GW (G0W0@LDA) run on zinc-blende BeS [F-43m], +1% uniaxial strain along [110], other dimensions held finished: calculated electronic band gap = 4.6 eV; vs observed: unstrained BeS (F-43m): band gap = 5.5 eV
DFT-PBE run on ZnO [F4̄3m, no. 216], external pressure of 6 GPa finished: calculated electronic band gap = 0.7 eV; vs observed: ZnO (zinc blende, F-43m) at ambient pressure: band gap = 3.27 eV